## Au3MgTi2 (P4/mmm, tetragonal)
HSE06 hybrid DFT results
remark: without LO-TO splitting
top zone-centre optical mode: 235 cm-1

## WPtNi (I4mm)
r2SCAN meta-GGA results
a-axis length: 2.728 Å
cell parameter along the c axis: 11.10 Å
ρ: 17.59 g cm⁻³
average distance from each atom to its closest neighbor: 2.608 Å

## S2Zr (R-3m, rhombohedral), (0001) in-plane biaxial strain of +1%
rev-vdW-DF2 results
strain energy: 2.140 meV atom⁻¹
average in-plane stress (tensile positive): 1.491 GPa

## Mo2V5 (I4/mmm, tetragonal), at 2.5 gigapascals
DFT (PBEsol) results
remark: without LO-TO splitting
top zone-centre optical mode: 301 cm-1

## MoVZr (P3m1, trigonal), cell parameters taken from ZrNbMo
DFT (PBEsol) results
min. optical phonon freq. at Γ (imag. as negative): 117.6 cm-1

## SrPdAl3 (I4mm), +1.12% shear strain between [001] and [110]
HSE06 hybrid DFT results
computed VBM–CBM gap: 0.0 eV

## CdCs2S2 (Ibam, orthorhombic), under biaxial strain of +1.6% in the (010) plane, other dimensions fixed
DFT-LDA results
strain energy: 3.061 meV atom⁻¹
average in-plane stress (tensile positive): 0.904 GPa

## Ag2Cl6Hf (P-31m, trigonal)
r2SCAN+D3(BJ) results
remark: doubtful
average electron effective mass: 0.99 m0

## AuHfSc2 (P4/mmm, tetragonal)
MACE-MPA-0 (machine-learned potential) results
incompressibility: 82 GPa

## AlMgNi2 (P4/mmm, tetragonal)
DFT-LDA results
N(E) within ~0.2 eV of EF: 0.480 states/eV per atom
average vF: 5.129 10⁵ m/s

## Pd2PtSc (P4/mmm, tetragonal)
DFT (PBEsol) results
formation energy from the elements: -0.9 eV/atom

## F6PbPd (R-3, rhombohedral), (0001) in-plane biaxial strain of -2%
DFT (PBEsol) results
static dielectric constant κ: 10

## Cd2HgMgSe4 (I-42m, tetragonal)
DFT (PBEsol) results
incompressibility: 50 GPa

## Rb2HOCl (P21/m)
SevenNet-0 (machine-learned potential) results
V/N: 26 A^3/atom

## AgBaP3Si2 (P2_1/m, monoclinic), cell parameters taken from BaCuSi2P3
HSE06 hybrid DFT results
computed VBM–CBM gap: 1.4 eV

## ErPtBi (F-43m), +1% biaxial strain in the (001) plane
DFT (PBEsol) results
net magnetization: 0.9 μ_B/atom

## Cs2MgI4 (I4/mmm)
PET-MAD-S 1.6 (machine-learned potential) results
GH: 7.99 GPa
Young's modulus E in the Hill approximation: 19.81 GPa
second-order elastic constant C11: 26.42 GPa
second-order elastic constant C12: 4.78 GPa
second-order elastic constant C13: 6.90 GPa
second-order elastic constant C33: 24.18 GPa

## O8Se3Te (Ama2, orthorhombic), ε_[010] = -1%, uniaxial
SCAN+rVV10 results
strain energy: 0.266 meV atom⁻¹
uniaxial stress (tension positive): -0.343 GPa

## O11SbScTi4 (Cm, monoclinic)
HSE06 hybrid DFT results
maximum phonon frequency at Γ (simulation cell): 955.1 cm-1

## tetragonal Pt2Si, applied [110]–[001] shear of +3.6%
r2SCAN meta-GGA results
N(E) within ~0.2 eV of EF: 0.235 states/eV per atom
average vF: 11.06 10⁵ m/s
strain energy: 3.778 meV atom⁻¹
shearing stress (τ): 2.160 GPa

## Au3Cu5 (Cmmm), +2.4% biaxial strain in the (001) plane
MACE-MPA-0 (machine-learned potential) results
min. optical phonon freq. at Γ (imag. as negative): 62.36 cm-1

## Ge2STe (Cm), +1% biaxial strain in the (100) plane
DFT (PBEsol) results
a-axis length: 7.082 Å
cell length b: 4.020 Å
cell parameter along the c axis: 6.867 Å
ρ: 5.503 g cm⁻³
average distance from each atom to its closest neighbor: 2.596 Å
shortest Ge–neighbor distance in the first coordination shell: 2.492 Å

## Pd2SrZr (P4/mmm, tetragonal)
SevenNet-l3i5 (machine-learned potential) results
remark: without LO-TO splitting
top zone-centre optical mode: 168 cm-1

## Co2FeSi (Fm-3m, cubic), (001) in-plane biaxial strain of +1.5%
DFT (PBEsol) results
min. optical phonon freq. at Γ (imag. as negative): 206.7 cm-1